{"formula": "As4B2Ga3N", "sg": "R3m, No. 160", "xc": "PET-MAD-S 1.6 (machine-learned potential)", "remark": "without LO-TO splitting", "highest zone-center phonon frequency [cm-1]": 643}
{"formula": "ZnCd3S4", "sg": "Pm-3m", "xc": "HSE", "remark": "doubtful: the cell and its end members may not have kept one structure", "energy of mixing from CdS and ZnS in the Fm-3m structure [meV/atom]": 36.48}
{"formula": "CrB-type vanadium monoboride", "sg": "Cmcm, No. 63", "case": "uniaxial strain ε = -1.6% along [010]", "xc": "PET-OMAD-S (machine-learned potential)", "lowest optical phonon at the zone centre (negative if imaginary) [cm⁻¹]": 285.1}
{"formula": "In3Ni2", "sg": "P-3m1, No. 164", "case": "uniaxial strain ε = +1.6% along [11-20]", "xc": "mBEEF", "density of states within about 0.2 eV of the Fermi level [states/eV per atom]": 0.319}
{"formula": "CuLiMgSn", "sg": "F-43m, No. 216", "xc": "r²SCAN", "electron-phonon coupling constant λ": 0.221, "electrons' mean free path at 300 K [nm]": 20.40}
{"formula": "CaCu2In", "sg": "Pmma, No. 51", "xc": "GGA-PBEsol", "elastic Debye temperature [K]": 283.8}
{"formula": "Al5As2Bi3", "sg": "R3m, No. 160", "xc": "r²SCAN", "lowest optical phonon at the zone centre (negative if imaginary) [cm⁻¹]": 30.05}
{"formula": "AuCu2Pt2", "sg": "C2/m, No. 12", "xc": "EAM (force field)", "volume [Å³/atom]": 14}
{"formula": "Cu2ZnBr4", "sg": "I-42m", "xc": "vdW-DF-cx", "hole mass (harmonic mean over directions) [m_e]": 0.999, "shear modulus (Hill average) [GPa]": 8.51, "Young's modulus (Hill average) [GPa]": 22.97, "elastic constant C11 [GPa]": 33.05, "elastic constant C12 [GPa]": 21.17}
{"formula": "AuBiCaSr", "sg": "F-43m, No. 216", "xc": "r²SCAN", "elastic constant C44 [GPa]": 13.44, "Poisson's ratio (Hill average)": 0.292, "longitudinal speed of sound in a polycrystal [km/s]": 3.035, "transverse speed of sound in a polycrystal [km/s]": 1.644, "elastic Debye temperature [K]": 176.8}
{"formula": "Hg4SSe3", "sg": "P-4m2, No. 115", "xc": "Stillinger-Weber (force field)", "volume [Å³/atom]": 27}
{"formula": "As4Ga2In3Sb", "sg": "R3m, No. 160", "case": "ε_biax = +2% in the (0001) plane", "xc": "r²SCAN", "strain normal to the (0001) plane [%]": -1.023}
{"formula": "CuPd2Sn", "sg": "Fm-3m", "xc": "GGA-PBEsol", "lowest optical phonon at the zone centre (negative if imaginary) [cm⁻¹]": 126.6}
{"formula": "Ag2AsBaCaP", "sg": "C2/m, No. 12", "xc": "r2SCAN+D3(BJ)-ATM+SOC", "hole mass (harmonic mean over directions) [m_e]": 0.091}
{"formula": "HfGaSe", "sg": "P4/nmm", "xc": "HSE", "formation energy [eV/atom]": -1.0}
{"formula": "ZrNiCuAl", "sg": "F-43m", "case": "-0.75% biaxial strain in the (001) plane", "xc": "rev-vdW-DF2", "density of states within about 0.2 eV of the Fermi level [states/eV per atom]": 0.449, "mean Fermi velocity [10⁵ m/s]": 3.735, "energy relative to the unstrained cell [meV/atom]": 0.746, "mean in-plane stress, positive in tension [GPa]": -1.141}